{"compound": "cubic scandium oxide", "system": "Ga_i, in the energetically most favorable arrangement on its migration route", "method": "r²SCAN", "remark": "not checked against measurements", "V_rel (q = +3, E_F = VBM) [Å3]": 8.7, "defect relaxation volume in charge state +3 at E_F = E_CBM [Å3]": 12.7}